Formula	Space group	Method	Remark	Result
ordered InAs₀.₅Sb₀.₅	P3m1, trigonal	GGA-PBE	doubtful	volumetric mass density 5.358 g/cm^3
PdCuSnBi	P3m1, trigonal	r²SCAN	-	volumetric mass density 9.950 g/cm^3; ⟨dNN⟩ 2.687 Å; cell length a 4.227 Å; length of lattice vector c 5.366 Å; ⟨dNN⟩ (Pd site, 8-fold coordination) 2.768 Å